With r2SCAN, we obtain for CaBiO2Cl (space group Cmcm) a crystallographic density D<sub>x</sub> of 5.63 g/cm^3, a signed distance to the hull of all other phases (positive above) of 26 meV/atom and an E<sub>coh</sub> per atom of 4.48 eV per atom.
With r2SCAN, we obtain for alpha-trizinc diphosphide a crystallographic density D<sub>x</sub> of 4.69 g/cm^3, a signed distance to the hull of all other phases (positive above) of -73 meV/atom and an E<sub>coh</sub> per atom of 2.51 eV per atom. In experiments on it, the density is 4.485 g/cm³ (300 K, pycnometry).
With r2SCAN, we obtain for NbRh<sub>2</sub>B<sub>2</sub> (space group Cc, #9) an rms electron velocity at the Fermi level of 2.26 10⁵ m/s.
Calculations on AuSb<sub>8</sub>Te (space group R-3m, #166) with r2SCAN yield a magnetic moment per atom of 0.00 μ_B/atom.
With PBE, we obtain for MgGaSbSe (space group Pmn21) a formation enthalpy of -0.63 eV per atom.
With r²SCAN+rVV10, we obtain for BaBeCl4 (space group I-4) a formation enthalpy of -2.37 eV per atom.
With r2SCAN, we obtain for KCu<sub>4</sub>Se<sub>3</sub> (space group P4/mmm, #123) a formation enthalpy of -0.45 eV per atom.
With optB86b-vdW, we obtain for Pb<sub>2</sub>HgBr<sub>6</sub> (space group R-3, #148) a formation enthalpy of -0.73 eV per atom.